{"formula": "SrCd2Br6", "sg": "No. 162", "case": "against: CdTe", "xc": "DD-RSH-CAM", "calculated DD-RSH-CAM band gap [eV]": 5.70}
{"formula": "PbMgGe2Cl14", "sg": "P-31c", "case": "against: Si", "xc": "DD-RSH-CAM", "calculated DD-RSH-CAM band gap [eV]": 5.01}
{"formula": "WSI", "sg": "F-43m", "xc": "DD-RSH-CAM", "calculated DD-RSH-CAM band gap [eV]": 2.25}